Compound; Space group; Case; Method; Remark; Result; measured
orthorhombic HfZrO₄; Pmmn, No. 59; (010) surface plane, 3.6 Å thick film; PBE; -; γ_surf 0.81 J m⁻²; -
AlCu; P-6m2; (11-20) surface, 9.8 Å film; PET-MAD-S 1.6 (machine-learned potential); -; γ_surf 1.34 J m⁻²; -
orthorhombic CoNi₂Si₄Ge₂; Imm2, No. 44; -; PBE; -; "ρ 5.742 g/cm³; avg. NN distance r_NN 2.354 Å; cell parameter a 3.898 Å; b-axis lattice constant 11.69 Å; lattice parameter c 5.508 Å; Si–neighbour distance averaged over the 4 closest atoms 2.378 Å"; -
B2 FeRh; Pm-3m; (110) surface, 8.4 Å film; PBEsol; -; WF 4.93 eV; -
L12 PdPt₃; -; -; EAM (force field); -; "aggregate shear-wave velocity V_S 1.824 km/s; Debye temperature (elastic) 249.6 K"; -
monoclinic W₃AlMo₂N₆; Cm, No. 8; neutral N-site vacancy (next to 1 Al, 1 Mo and 4 W), 36-atom simulation cell; PBE; -; electronic DOS in a window of about ±0.4 eV centered on the Fermi energy 0.344 states/eV per atom; -
orthorhombic RuFe₂; Fmmm, No. 69; (100) surface plane, 7.2 Å thick film; PBEsol; doubtful: it includes the strain energy of another functional's geometry; γ_surf 3.08 J m⁻²; -
PbBr2; P3m1; sheet, 1 layer; rVV10; -; ionization potential 7.13 eV; -
orthorhombic Ta₂AsP; Imm2, No. 44; (010) surface plane, 6.7 Å thick film; LDA; -; WF 4.95 eV; -
rhombohedral PbTiSb₂; R3m, No. 160; neutral Ti-on-Pb antisite defect, 28-atom simulation cell; PBE; -; "total spin moment m_s of the cell 2 Bohr magnetons; max. atomic spin moment m_s 0.585 Bohr magnetons"; -
rock-salt LiCl; Fm-3m; -; PBE0; -; "calculated widest band gap in the vicinity of the Fermi level 8.479 eV; calculated HOMO-LUMO gap 8.479 eV"; band gap 9.33 eV
rhombohedral GaAl₄P₂Sb₃; R3m, No. 160; -; PBE+D3; doubtful: it includes the strain energy of another functional's geometry; E_form -0.27 eV atom⁻¹; -